| Compound | Symmetry | Functional | Result |
|---|---|---|---|
| triclinic C24H16HgMn2N4S6Sb2 | P-1 | r2SCAN+rVV10 shifted to the HSE06 gap | refractive index at long wavelengths 2.16; electronic permittivity 4.68; refractive index at 589 nm 2.37; birefringence at long wavelengths 0.371; birefringence at 589 nm 0.355; onset of direct absorption at 1 per μm 2.14 eV |
| monoclinic Na1 S6 Ta1 | Cc | r2SCAN shifted to the HSE06 gap | refractive index at long wavelengths 2.52; electronic permittivity 6.34; refractive index at 589 nm 2.70; birefringence at long wavelengths 0.167; birefringence at 589 nm 0.173; Abbe number 9.6 |
| trigonal H4 N2 O3 W1 | P3221 | r2SCAN+U+rVV10 shifted to the HSE06 gap | refractive index at long wavelengths 1.96; electronic permittivity 3.83; refractive index at 589 nm 2.00; birefringence at long wavelengths 0.042; birefringence at 589 nm 0.048; Abbe number 30 |
| orthorhombic Ag1 Bi1 Cl2 S1 | Cmcm | r2SCAN shifted to the HSE06 gap | refractive index at long wavelengths 2.48; electronic permittivity 6.15; refractive index at 589 nm 2.67; birefringence at long wavelengths 0.107; birefringence at 589 nm 0.143; onset of direct absorption at 1 per μm 2.66 eV |